Calculated properties

face-centered cubic Rh, W–vacancy pair (W_Rh–V_Rh), ground-state configuration along the migration path
functional: DFT (r2SCAN)
remark: a rival form or path lies close; the same calculation in PBEsol missed its lab check
defect relaxation volume: -3.0 Å3

RhAl (Pm-3m, cubic), Al-on-Rh antisite defect (Al_Rh)
functional: DFT (r2SCAN)
ΔV_rel, 108-site supercell: 4.0 Å3
QTAIM charge of the Al antisite atom: 0.96 e

B2 RuAl (Pm-3m), Li on Ru's site
functional: RPBE
remark: not checked against measurements
defect relaxation volume: 1.7 Å3
biaxial strain coefficient of the formation energy, (001) plane, tensile strain positive: -22 meV/%
dE_f/dε (uniaxial stress ∥ [100], tensile ε > 0): -7 meV/%

Ni3Si (Pm-3m, cubic), N in an interstitial position (N_i), lowest-energy site, N coordinated by 6 Ni
functional: DFT (r2SCAN)
remark: rough, from a coarse k-mesh
defect relaxation volume: 10.8 Å3

khatyrkite (CuAl2), Rh on the Cu site (Rh_Cu)
functional: DFT (r2SCAN)
remark: not checked against measurements
defect relaxation volume: 3.3 Å3
biaxial strain coefficient of the formation energy, (001) plane, tensile strain positive: -26 meV/%
dE_f/dε (uniaxial stress ∥ [100], tensile ε > 0): -8 meV/%

InGaZnO4 (P2/m), W on In's site next to a vacancy of In, with its cations ordered, in its lowest form at each charge
functional: DFT (r2SCAN)
remark: not checked against measurements
trace of the relaxation volume tensor for q = -1, E_F at the VBM: -3.5 Å3
defect relaxation volume in charge state -1 at E_F = E_CBM: -6.7 Å3

diamond (C), complex of substitutional As and substitutional N (As_C–N_C), ground-state structure at each charge state q
functional: DFT (r2SCAN)
trace of the relaxation volume tensor for q = +1, E_F at the VBM: 12.6 Å3
defect relaxation volume in charge state +1 at E_F = E_CBM: 13.5 Å3
biaxial strain coefficient of the defect formation energy ((001) plane, tensile positive), lowest value over all orientations, charge state +1, Fermi energy at the valence-band edge: -680 meV/%
upper bound over defect orientations of the formation energy change per unit tensile biaxial strain in the (001) plane, charge +1, Fermi level at VBM: -545 meV/%
strain derivative of the defect formation energy for uniaxial stress along [110] (tensile strain positive), charge state +1, E_F at the VBM, minimum over defect orientations: -429 meV/%
maximum strain derivative of the defect formation energy over orientations, uniaxial tension along [110], charge state +1, Fermi level at the VBM: -242 meV/%

2H-AlN, complex of Zr on the Al site and H in an interstitial position (Zr_Al–H_i), ground-state structure at each charge state q
functional: DD-r²SCAN
remark: not checked against measurements
relaxation volume of the defect with charge 0: 11.5 Å3
slope of the defect formation energy versus biaxial strain in the (001) plane (tensile positive) for charge state 0: -255 meV/%
rate of change of the formation energy with uniaxial-stress tensile strain along [100], q = 0, lowest value over orientations: -104 meV/%
strain derivative of the defect formation energy for uniaxial stress along [100] (tensile strain positive), charge state 0, maximum over defect orientations: -64 meV/%

NiAl (Pm-3m), P on Ni's site
functional: DFT (r2SCAN)
ΔV_rel, 216-site supercell: 5.3 Å3
minimum interatomic distance between the defect atom and Al: 2.55 Å
Bader charge on the P point-defect atom: -2.01 e

hcp Ti, Mg–vacancy pair (Mg_Ti–V_Ti), ground-state configuration along the migration path
functional: RPBE
remark: a rival form or path lies close; the same calculation in PBEsol missed its lab check
defect relaxation volume: -2.9 Å3

Al8Mo3 (C2/m), interstitial Al, cell with β = 101°
functional: DFT (r2SCAN)
remark: a host atom left its site as it relaxed; another form has nearly the same energy
ΔV_rel, 220-site supercell: 23.3 Å3
minimum interatomic distance between the defect atom and Al: 2.30 Å

Al3Zr (I4/mmm, tetragonal), Co on the Al site (Co_Al), Al(4d) site in the D0_23 phase
functional: DFT (r2SCAN)
remark: it's magnetic in only some functionals
ΔV_rel, 200-site supercell: -3.5 Å3
minimum interatomic distance between the defect atom and Al: 2.77 Å
Bader charge on the Co point-defect atom: -0.83 e
μ_Co of the defect atom (local, > 0 if aligned with the cell moment): 1.70 μ_B

4H-SiC (P6_3mc, hexagonal), H in an interstitial position (H_i), ground-state structure at each charge state q
functional: DFT (r2SCAN)
remark: not checked against measurements
trace of the relaxation volume tensor for q = +1, E_F at the VBM: 2.1 Å3
defect relaxation volume in charge state +1 at E_F = E_CBM: 2.5 Å3
dΔE_f/dε for (001) in-plane biaxial strain (positive in tension), q = +1, ε_F = 0 at the VBM: -81 meV/%
strain derivative of the defect formation energy for uniaxial stress along [100] (tensile strain positive), charge state +1, E_F at the VBM, minimum over defect orientations: -69 meV/%
maximum strain derivative of the defect formation energy over orientations, uniaxial tension along [100], charge state +1, Fermi level at the VBM: -14 meV/%

o-HfO2 (Pca2_1, orthorhombic), P in an interstitial position (P_i), ground-state configuration along the migration path
functional: DFT (PBEsol)
remark: a rival form or path lies close; not checked against measurements
trace of the relaxation volume tensor for q = -1, E_F at the VBM: 20.8 Å3
defect relaxation volume in charge state -1 at E_F = E_CBM: 19.0 Å3

Ru2Al3 (I4/mmm, tetragonal), O in an interstitial position (O_i)
functional: DFT (r2SCAN)
ΔV_rel, 245-site supercell: 10.2 Å3
minimum interatomic distance between the defect atom and Al: 1.73 Å
Bader charge on the O point-defect atom: -1.74 e

bixbyite In2O3, La in an interstitial position (La_i), ground-state configuration along the migration path
functional: DFT (PBEsol)
remark: not checked against measurements
trace of the relaxation volume tensor for q = +3, E_F at the VBM: 22.3 Å3
defect relaxation volume in charge state +3 at E_F = E_CBM: 38.2 Å3

L12 Al3Sc, Ga on the Al site (Ga_Al)
functional: DFT (r2SCAN)
remark: not checked against measurements
defect relaxation volume: -0.8 Å3
lower bound over defect orientations of the formation energy change per unit tensile biaxial strain in the (001) plane: 7 meV/%
(dE_f/dε_∥)_max over orientations, (001) biaxial strain, tension positive: 10 meV/%
lowest slope of formation energy vs. tensile strain among defect orientations, uniaxial stress along [100]: 2 meV/%
dE_f/dε for uniaxial stress ∥ [100] (ε > 0 in tension, max. over orientations): 4 meV/%

diamond cubic Si, substitutional Sc (Sc_Si), ground-state structure at each charge state q
functional: hybrid DFT (HSE06)
relaxation volume of the defect with charge 0: 12.7 Å3
slope of the defect formation energy versus biaxial strain in the (001) plane (tensile positive) for charge state 0: -98 meV/%
rate of change of the formation energy with uniaxial-stress tensile strain along [110], q = 0, lowest value over orientations: -51 meV/%
strain derivative of the defect formation energy for uniaxial stress along [110] (tensile strain positive), charge state 0, maximum over defect orientations: -40 meV/%

theta-Al2O3 (C2/m, monoclinic), Si on the Al site (Si_Al), ground-state structure at each charge state q
functional: DD-r²SCAN
remark: not checked against measurements
trace of the relaxation volume tensor for q = +1, E_F at the VBM: -1.7 Å3
defect relaxation volume in charge state +1 at E_F = E_CBM: 5.5 Å3
dΔE_f/dε for (001) in-plane biaxial strain (positive in tension), q = +1, ε_F = 0 at the VBM: 17 meV/%
strain derivative of the defect formation energy under uniaxial tension along [100], charge state +1, Fermi level at the VBM: -8 meV/%

wurtzite ZnO (P6_3mc, hexagonal), oxygen–zinc divacancy (V_O–V_Zn), ground-state structure at each charge state q
functional: HSEsol
remark: not checked against measurements
trace of the relaxation volume tensor for q = +1, E_F at the VBM: 10.2 Å3
defect relaxation volume in charge state +1 at E_F = E_CBM: 12.6 Å3
dΔE_f/dε for (001) in-plane biaxial strain (positive in tension), q = +1, ε_F = 0 at the VBM: -127 meV/%
strain derivative of the defect formation energy for uniaxial stress along [100] (tensile strain positive), charge state +1, E_F at the VBM, minimum over defect orientations: -45 meV/%
maximum strain derivative of the defect formation energy over orientations, uniaxial tension along [100], charge state +1, Fermi level at the VBM: -24 meV/%

TiSi2 (Cmcm, orthorhombic), Ti self-interstitial (Ti_i), after kicking one silicon atom out of its site
functional: DFT (r2SCAN)
remark: another form may be the real one
ΔV_rel, 216-site supercell: 25.8 Å3
minimum interatomic distance between the defect atom and Si: 2.43 Å

LaSi2 (I4_1/amd, tetragonal), off-center C on the Si site
functional: DFT (r2SCAN)
remark: a host atom left its site as it relaxed
ΔV_rel, 216-site supercell: -6.1 Å3
minimum interatomic distance between the defect atom and Si: 1.80 Å
displacement of the C defect atom from its site center: 0.92 Å
Bader charge on the C point-defect atom: -2.45 e

beta-Ga2O3 (C2/m, monoclinic), complex of H in an interstitial position and an O self-interstitial (H_i–O_i), ground-state structure at each charge state q
functional: hybrid DFT (HSE06)
remark: not checked against measurements
trace of the relaxation volume tensor for q = +1, E_F at the VBM: 10.8 Å3
defect relaxation volume in charge state +1 at E_F = E_CBM: 18.3 Å3
dΔE_f/dε for (001) in-plane biaxial strain (positive in tension), q = +1, ε_F = 0 at the VBM: -186 meV/%
strain derivative of the defect formation energy under uniaxial tension along [100], charge state +1, Fermi level at the VBM: -18 meV/%

MgO (Fm-3m, cubic), C on the O site (C_O), ground-state structure at each charge state q
functional: DD-r²SCAN
remark: not checked against measurements
relaxation volume of the defect with charge 0: 6.8 Å3

face-centered cubic Au, substitutional Cu (Cu_Au)
functional: RPBE
remark: the same calculation in PBEsol missed its lab check
defect relaxation volume: -5.1 Å3
biaxial strain coefficient of the formation energy, (111) plane, tensile strain positive: 22 meV/%
dE_f/dε (uniaxial stress ∥ [100], tensile ε > 0): 3 meV/%

baddeleyite (ZrO2), Ag in an interstitial position (Ag_i), ground-state configuration along the migration path
functional: hybrid DFT (HSE06)
remark: a rival form or path lies close; not checked against measurements
trace of the relaxation volume tensor for q = +1, E_F at the VBM: 11.2 Å3
defect relaxation volume in charge state +1 at E_F = E_CBM: 10.6 Å3

rock-salt TiC (Fm-3m, cubic), W on the Ti site (W_Ti)
functional: DFT (r2SCAN)
remark: not checked against measurements
defect relaxation volume: -0.3 Å3
biaxial strain coefficient of the formation energy, (001) plane, tensile strain positive: 7 meV/%
dE_f/dε (uniaxial stress ∥ [100], tensile ε > 0): 3 meV/%

Cu (Fm-3m, cubic), Si–vacancy pair (Si_Cu–V_Cu), ground-state configuration along the migration path
functional: RPBE
remark: a rival form or path lies close; the same calculation in PBEsol missed its lab check
defect relaxation volume: -4.3 Å3

IrAl (Pm-3m, cubic), Ir vacancy (V_Ir)
functional: DFT (r2SCAN)
ΔV_rel, 108-site supercell: -5.8 Å3

quartz (SiO2) (P3_221, trigonal), complex of the Si vacancy and Li in an interstitial position (V_Si–Li_i), ground-state structure at each charge state q
functional: DFT (r2SCAN)
remark: not checked against measurements
trace of the relaxation volume tensor for q = -2, E_F at the VBM: 10.0 Å3
defect relaxation volume in charge state -2 at E_F = E_CBM: -19.9 Å3

Al (Fm-3m, cubic), Ti_Al at the (111) intrinsic stacking fault
functional: r²SCAN (VASP)
relaxation volume at a bulk-like site far from the fault plane: 1.0 Å3

HfN (Fm-3m, cubic), O in an interstitial position (O_i), O at its preferred site, with 4 Hf and 4 N in its coordination shell
functional: DFT (r2SCAN)
remark: rough, from a coarse k-mesh
defect relaxation volume: 11.5 Å3